Computed values

C3H15Mo3N3S4 (space group P-1) by HSE06 hybrid DFT => calculated Eg 1.14 eV
BaCaCuF7 (space group P21/c) by HSE06 hybrid DFT => calculated Eg 3.62 eV
SrCaPI (space group R3m) by HSE06 hybrid DFT => calculated Eg 2.31 eV
K8As2Po (space group Immm) by r²SCAN+rVV10 => calculated Eg 0.74 eV